Computed values

Within r²SCAN+U shifted to the HSE06 gap, Zn2MnF6 in R3 is found to have an energy at which direct absorption first reaches 1 per micrometre of 5.67 eV, a calculated optical absorption onset relative to Eg of 1.58 eV, an energy at which direct absorption first reaches 10 per micrometre of 7.71 eV, a coefficient of direct absorption for 589 nm light of 0.00 per μm and an ideal solar cell efficiency for a 0.5 μm thick absorber with direct absorption only of 0.0 %.
monoclinic C6H8ClNO3 in P21/c was studied in r²SCAN+rVV10 shifted to the HSE06 gap, where its energy at which direct absorption first reaches 1 per micrometre equals 4.20 eV, its calculated optical absorption onset relative to Eg equals 0.03 eV, its energy at which direct absorption first reaches 10 per micrometre equals 4.34 eV, its coefficient of direct absorption for 589 nm light equals 0.00 per μm and its ideal solar cell efficiency for a 0.5 μm thick absorber with direct absorption only equals 0.0 %.
triclinic CsPb2MoF8 in P-1 was studied in r²SCAN+U shifted to the HSE06 gap, where its energy at which direct absorption first reaches 1 per micrometre equals 3.76 eV, its calculated optical absorption onset relative to Eg equals 0.45 eV, its energy at which direct absorption first reaches 10 per micrometre equals 5.46 eV, its coefficient of direct absorption for 589 nm light equals 0.00 per μm and its ideal solar cell efficiency for a 0.5 μm thick absorber with direct absorption only equals 0.5 %.
Within r²SCAN shifted to the HSE06 gap, Cs3ReF8 in P63mc is found to have an energy at which direct absorption first reaches 1 per micrometre of 5.20 eV, a calculated optical absorption onset relative to Eg of 1.50 eV, an energy at which direct absorption first reaches 10 per micrometre of 7.36 eV, a coefficient of direct absorption for 589 nm light of 0.00 per μm and an ideal solar cell efficiency for a 0.5 μm thick absorber with direct absorption only of 0.0 %.
C11H12N4O8Zn2 in P-1 was studied in r²SCAN+rVV10 shifted to the HSE06 gap, where its energy at which direct absorption first reaches 1 per micrometre equals 3.24 eV, its calculated optical absorption onset relative to Eg equals 0.01 eV, its energy at which direct absorption first reaches 10 per micrometre equals 4.43 eV, its coefficient of direct absorption for 589 nm light equals 0.00 per μm and its ideal solar cell efficiency for a 0.5 μm thick absorber with direct absorption only equals 1.3 %.
rhombohedral LuOBr (lutetium oxybromide) in R-3m was studied in r²SCAN+rVV10 shifted to the HSE06 gap, where its energy at which direct absorption first reaches 1 per micrometre equals 5.39 eV, its calculated optical absorption onset relative to Eg equals 0.33 eV, its energy at which direct absorption first reaches 10 per micrometre equals 6.30 eV, its coefficient of direct absorption for 589 nm light equals 0.00 per μm and its ideal solar cell efficiency for a 0.5 μm thick absorber with direct absorption only equals 0.0 %.
tetragonal (NH4)2VO(P2O7) in P4bm was studied in r²SCAN+U+rVV10 shifted to the HSE06 gap, where its energy at which direct absorption first reaches 1 per micrometre equals 5.44 eV, its calculated optical absorption onset relative to Eg equals 1.09 eV, its energy at which direct absorption first reaches 10 per micrometre equals 7.20 eV, its coefficient of direct absorption for 589 nm light equals 0.00 per μm and its ideal solar cell efficiency for a 0.5 μm thick absorber with direct absorption only equals 0.0 %.
hexagonal Ba3TaN3Cl2 in P63cm was studied in r²SCAN shifted to the HSE06 gap, where its energy at which direct absorption first reaches 1 per micrometre equals 3.34 eV, its calculated optical absorption onset relative to Eg equals 0.38 eV, its energy at which direct absorption first reaches 10 per micrometre equals 3.84 eV, its coefficient of direct absorption for 589 nm light equals 0.00 per μm and its ideal solar cell efficiency for a 0.5 μm thick absorber with direct absorption only equals 2.1 %.
C6H12O6 in P-1 was studied in r²SCAN+rVV10 shifted to the HSE06 gap, where its energy at which direct absorption first reaches 1 per micrometre equals 7.35 eV, its calculated optical absorption onset relative to Eg equals 0.28 eV, its energy at which direct absorption first reaches 10 per micrometre equals 8.49 eV, its coefficient of direct absorption for 589 nm light equals 0.00 per μm and its ideal solar cell efficiency for a 0.5 μm thick absorber with direct absorption only equals 0.0 %.
orthorhombic LiCuThS3 in Cmcm was studied in r²SCAN shifted to the HSE06 gap, where its energy at which direct absorption first reaches 1 per micrometre equals 2.99 eV, its calculated optical absorption onset relative to Eg equals 0.39 eV, its energy at which direct absorption first reaches 10 per micrometre equals 3.58 eV, its coefficient of direct absorption for 589 nm light equals 0.00 per μm and its ideal solar cell efficiency for a 0.5 μm thick absorber with direct absorption only equals 4.1 %.
rhombohedral Li2CdGeBr6 in R3 was studied in r²SCAN+rVV10 shifted to the HSE06 gap, where its energy at which direct absorption first reaches 1 per micrometre equals 3.65 eV, its calculated optical absorption onset relative to Eg equals 0.24 eV, its energy at which direct absorption first reaches 10 per micrometre equals 3.69 eV, its coefficient of direct absorption for 589 nm light equals 0.00 per μm and its ideal solar cell efficiency for a 0.5 μm thick absorber with direct absorption only equals 0.7 %.
Within r²SCAN+rVV10 shifted to the HSE06 gap, C16H20O in P21 is found to have an energy at which direct absorption first reaches 1 per micrometre of 5.29 eV, a calculated optical absorption onset relative to Eg of 0.34 eV, an energy at which direct absorption first reaches 10 per micrometre of 5.29 eV, a coefficient of direct absorption for 589 nm light of 0.00 per μm and an ideal solar cell efficiency for a 0.5 μm thick absorber with direct absorption only of 0.0 %.
triclinic K4SnAs2F14 in P-1 was studied in r²SCAN shifted to the HSE06 gap, where its energy at which direct absorption first reaches 1 per micrometre equals 6.56 eV, its calculated optical absorption onset relative to Eg equals 0.13 eV, its energy at which direct absorption first reaches 10 per micrometre equals 6.70 eV, its coefficient of direct absorption for 589 nm light equals 0.00 per μm and its ideal solar cell efficiency for a 0.5 μm thick absorber with direct absorption only equals 0.0 %.
Within r²SCAN shifted to the HSE06 gap, monoclinic CaCu2F6 in C2/m is found to have an energy at which direct absorption first reaches 1 per micrometre of 5.03 eV, a calculated optical absorption onset relative to Eg of 0.05 eV, an energy at which direct absorption first reaches 10 per micrometre of 5.52 eV, a coefficient of direct absorption for 589 nm light of 0.00 per μm and an ideal solar cell efficiency for a 0.5 μm thick absorber with direct absorption only of 0.0 %.
triclinic C11H13NO4 in P-1 was studied in r²SCAN+rVV10 shifted to the HSE06 gap, where its energy at which direct absorption first reaches 1 per micrometre equals 4.05 eV, its calculated optical absorption onset relative to Eg equals 0.16 eV, its energy at which direct absorption first reaches 10 per micrometre equals 4.15 eV, its coefficient of direct absorption for 589 nm light equals 0.00 per μm and its ideal solar cell efficiency for a 0.5 μm thick absorber with direct absorption only equals 0.0 %.
monoclinic C6H3Ag2ClO4S in P21/c was studied in r²SCAN+rVV10 shifted to the HSE06 gap, where its energy at which direct absorption first reaches 1 per micrometre equals 3.64 eV, its calculated optical absorption onset relative to Eg equals 0.53 eV, its energy at which direct absorption first reaches 10 per micrometre equals 4.18 eV, its coefficient of direct absorption for 589 nm light equals 0.00 per μm and its ideal solar cell efficiency for a 0.5 μm thick absorber with direct absorption only equals 1.0 %.